First-principles data

We ran DFT-PBEsol on Sr3CuFe2O6 [P4/mmm] ((001) in-plane biaxial strain of +1.6%) and found that its lattice constant a is 3.916 Å, its lattice constant c is 10.22 Å, its density is 5.658 g/cm³, its mean distance to the nearest neighbour is 2.111 Å, its shortest distance from O to its first shell of neighbours is 1.958 Å and its longest distance from O to its first shell of neighbours is 1.960 Å.

When HfTiZr2O8 [I-42m] is calculated with DFT-r2SCAN, the lattice constant a is 5.031 Å, the lattice constant c is 10.40 Å, the density is 6.769 g/cm³, the mean distance to the nearest neighbour is 1.983 Å, the shortest distance from Ti to its first shell of neighbours is 1.856 Å and the longest distance from Ti to its first shell of neighbours is 1.856 Å.

When V3NiSi4 [R3] is calculated with PET-OMat-S (machine-learned potential), the volume is 12.9 Å³ per atom.

When AgRu3 [Pm-3m] is calculated with PBE+D3(BJ), the formation energy is 0.61 eV per atom.

We ran DFT-PBE on V3Fe12Al [P-6m2] and found that its volume is 11.6 Å³ per atom.

When Cd3S2Se [P3m1] is calculated with SevenNet-l3i5 (machine-learned potential), the formation energy is -0.64 eV per atom.

We ran PET-MAD-S 1.6+D3(BJ) (machine-learned potential) on Rb2WO4 [C2/m] (+1.5% biaxial strain in the (001) plane) and found that its energy relative to the unstrained cell is 1.719 meV/atom and its mean in-plane stress, positive in tension is 0.882 GPa.

We ran DFT-PBE on CuAlSSe [R3m] ((11-20) in-plane biaxial strain of -1.5%) (remark: without LO-TO splitting) and found that its highest zone-center phonon is 510 cm⁻¹.

We ran GFN1-xTB (tight binding) on W4S5Se3 [Pm] (ordered Pm structure with 25% unlike-atom pairs) and found that its energy relative to the Pm order with 45% unlike pairs is 11.25 meV/atom.

When Ta4Ru2C3N3 [P-62m] ((10-10) in-plane biaxial strain of +3%) is calculated with DFT-PBEsol (remark: doubtful), the density of states within about 0.4 eV of the Fermi level is 0.554 states/eV per atom.

When Co2Pd3Si10 [I4/mmm] is calculated with DFT-PBEsol, the volume is 14.3 Å³ per atom.

We ran DFT-PBE on NiAgIn3 [P3m1] (-0.5% biaxial strain in the (10-10) plane) and found that its lattice constant c is 5.518 Å, its density is 8.223 g/cm³, its mean distance to the nearest neighbour is 2.733 Å, its shortest distance from Ni to its first shell of neighbours is 2.711 Å, its longest distance from Ni to its first shell of neighbours is 3.128 Å and its strain normal to the (10-10) plane is 0.497 %.

When LaSc2BiO6 [R32] is calculated with DFT-PBE, the formation energy is -2.90 eV per atom.

When SmSbTe [P4/nmm] ((110) in-plane biaxial strain of +3%) is calculated with DFT-PBE, the density of states within about 0.2 eV of the Fermi level is 2.514 states/eV per atom, the spin polarisation near the Fermi level is 79.20 %, the largest spin moment on one atom is 5.349 μB, the energy relative to the unstrained cell is 14.88 meV/atom and the mean in-plane stress, positive in tension is 2.507 GPa.

When 51R-SiC ((0001) in-plane biaxial strain of +2%) is calculated with DFT-PBEsol, the lattice constant a is 3.140 Å, the lattice constant c is 127.9 Å, the density is 3.110 g/cm³, the mean distance to the nearest neighbour is 1.894 Å, the shortest distance from Si to its first shell of neighbours is 1.891 Å and the longest distance from Si to its first shell of neighbours is 1.915 Å. Experimentally, unstrained SiC (51R, R3m) has a = 3.08, c = 129 Å and a density of 3.218 g/cm³ (300 K).

When LaScHf2O7 [C2] (fixed YScHf2O7 cell) is calculated with RPBE, the theoretical smallest direct gap is 4.671 eV.